Computed values

Compound	Symmetry	Case	Method	Frequency at 50% cumulative lattice thermal conductivity for 100 nm grains [cm⁻¹]	Frequency at 90% cumulative lattice thermal conductivity for 100 nm grains [cm⁻¹]
NiZnP2O7	P-1	300 K	r²SCAN+U	76	236
α-AgF2	-	300 K	r2SCAN	65	354
double perovskite FeCoLa2O6	R-3	300 K	r²SCAN+U	99	336
melilite-type Be2Y2SiO7	-	600 K	r2SCAN	91	427
Pd3(AsO4)2	P-1	at 600 K	r2SCAN	61	166
Ti4K2O9	C2/m	600 K	r2SCAN	115	586
Sr5As2OSe	Cmc2_1	600 K	r²SCAN+rVV10	47	170
CuCrSbO6	P42nm	at 300 K	r²SCAN+U	117	265
RuSr4O6	R-3c	600 K	r2SCAN	78	258
Mg5Te4Se	P3m1	at 300 K	r²SCAN+rVV10	53	92
VAgRb2Se4	Fddd	300 K	r²SCAN+rVV10	27	88
In2CaO4	Cmcm	600 K	r2SCAN	93	321
CdMg4S5	P3m1	300 K	r2SCAN	110	199
Co3Sb4O6F6	R3	300 K	r²SCAN+U	52	235
K2Mn3H4P4O12	R-3m	300 K	r²SCAN+U	74	169
BaSr2F6	I4/mmm	at 300 K	r2SCAN	78	218